| Compound | Case | Method | Remark | Electronic energy of the quartet relative to the doublet [eV] |
|---|---|---|---|---|
| gaseous RhCp(NMe3)⁻ | doublet, anion of: (cyclopentadienyl)(trimethylamine)rhodium | B2GP-PLYP-D3(BJ)//ωB97X-D3(BJ) | a ground state's spin is unsure; spin-contaminated; an electronic state is unsure; the ion is at best metastable | -0.07 |
| gaseous TiF2(NH3)⁻ | doublet, anion of: amminedifluorotitanium | r2SCAN-D4//ωB97X-D3(BJ) | - | 0.15 |
| gaseous Ti(NH2)2⁻ | doublet, anion of: diamidotitanium | B2GP-PLYP-D3(BJ)//ωB97X-D3(BJ) | spin-contaminated | 0.43 |
| gaseous Re(O)H⁺ | doublet, cation of: hydridooxorhenium | ωB97M-V//ωB97X-D3(BJ) | a ground state's spin is unsure | 0.13 |
| gaseous RhCl(CO)⁺ | doublet, cation of: carbonylchlororhodium | ωB97M-V//ωB97X-D3(BJ) | - | 0.33 |
| gaseous IrHF3 | name: trifluorohydridoiridium | ωB97M-V//ωB97X-D3(BJ) | - | 0.23 |
| gaseous Ti(NMe2)2⁻ | doublet, anion of: bis(dimethylamido)titanium | r2SCAN-D4//ωB97X-D3(BJ) | - | 0.20 |
| gaseous Ta(OMe)2 | name: dimethoxotantalum | ωB97M-V//ωB97X-D3(BJ) | a ground state's spin is unsure | 0.34 |
| gaseous MoO(acac) | name: (acetylacetonato)oxomolybdenum | ωB97M-V//ωB97X-D3(BJ) | a ground state's spin is unsure | 0.12 |
| gaseous IrOCl3⁻ | doublet, anion of: trichlorooxoiridium | r2SCAN-D4//ωB97X-D3(BJ) | a ground state's spin is unsure | -0.07 |
| gaseous Ta(NMe2)3⁻ | doublet, anion of: tris(dimethylamido)tantalum | r2SCAN-D4//ωB97X-D3(BJ) | the ion is at best metastable | 0.31 |
| gaseous Rh(O2CH)⁺ | doublet, cation of: (formato)rhodium | PBE0-D3(BJ)//ωB97X-D3(BJ) | - | 0.21 |